{"formula": "ordered ZnS0.8Se0.2", "sg": "Cm, #8", "case": "(010) face, film thickness 7.7 Å", "xc": "PET-OMAD-S (machine-learned potential)", "surface energy σ [J m⁻²]": 0.47}
{"formula": "CdAl2", "sg": "Immm", "case": "(100) surface, 7.2 Å film", "xc": "DFT-PBEsol", "surface energy σ [J m⁻²]": 0.84}
{"formula": "AlZnScO4", "sg": "R3m, #160", "case": "(11-20) face, film thickness 4.9 Å", "xc": "DFT-PBEsol", "surface energy σ [J m⁻²]": 0.79}
{"formula": "ordered Zr0.5Ti0.5Si", "sg": "Pmc2_1, #26", "case": "(010) face, film thickness 10.3 Å", "xc": "SevenNet-l3i5 (machine-learned potential)", "surface energy σ [J m⁻²]": 2.05}
{"formula": "ordered Hf0.5Ti0.5Si2", "sg": "Amm2, #38", "case": "(010) face, film thickness 7.2 Å", "xc": "DFT-PBEsol", "surface energy σ [J m⁻²]": 2.17}
{"formula": "Cs3BrI2", "sg": "P4/mmm, #123", "case": "(110) face, film thickness 9.4 Å", "xc": "SevenNet-0+D3(BJ) (machine-learned potential)", "surface energy σ [J m⁻²]": 0.16}
{"formula": "IrSbS", "sg": "Pmn2_1, #31", "case": "(100) face, film thickness 9.6 Å", "xc": "revPBE", "surface energy σ [J m⁻²]": 1.30}
{"formula": "Al2GeSiO7", "sg": "Cm, #8", "case": "(010) face, film thickness 11.8 Å", "xc": "DFT (LDA)", "remark": "doubtful: it includes the strain energy of another functional's geometry", "surface energy σ [J m⁻²]": 2.04}
{"formula": "ZrHfSr2O6", "sg": "I4/m, #87", "case": "(100) face, film thickness 11.6 Å", "xc": "DFT-r2SCAN", "remark": "doubtful: it includes the strain energy of another functional's geometry", "surface energy σ [J m⁻²]": 1.31}
{"formula": "Cd5S3Se2", "sg": "R3m", "case": "(11-20) surface, 6.4 Å film", "xc": "PBE+D3(BJ)", "remark": "doubtful: it includes the strain energy of another functional's geometry", "surface energy σ [J m⁻²]": 0.58}
{"formula": "ordered PdGe0.5Si0.5", "sg": "P2_1, #4", "case": "(100) face, film thickness 9.8 Å", "xc": "DFT-r2SCAN", "remark": "doubtful: it includes the strain energy of another functional's geometry", "surface energy σ [J m⁻²]": 0.64}
{"formula": "ScInO3", "sg": "C2/m, #12", "case": "(001) face, film thickness 13.1 Å", "xc": "DFT-PBEsol", "surface energy σ [J m⁻²]": 0.81}
{"formula": "TiO2", "sg": "P6_222, #180", "case": "(11-20) face, film thickness 12.4 Å", "xc": "DFT-r2SCAN", "surface energy σ [J m⁻²]": 0.75, "experimental value": "TiO2 (rutile, P42/mnm): mean surface energy = 2.2 J/m² (surface enthalpy)"}
{"formula": "L10 PtNi", "case": "(110) face, film thickness 7.6 Å", "xc": "DFT (LDA)", "remark": "doubtful: it includes the strain energy of another functional's geometry", "surface energy σ [J m⁻²]": 2.63}
{"formula": "Hf2PtCu", "sg": "P4/mmm", "case": "(110) surface, 7.0 Å film", "xc": "MACE-MPA-0 (machine-learned potential)", "surface energy σ [J m⁻²]": 1.46}
{"formula": "cubic AlP", "case": "(110) face, film thickness 17.4 Å", "xc": "TPSS", "remark": "doubtful: it includes the strain energy of another functional's geometry", "surface energy σ [J m⁻²]": 0.92}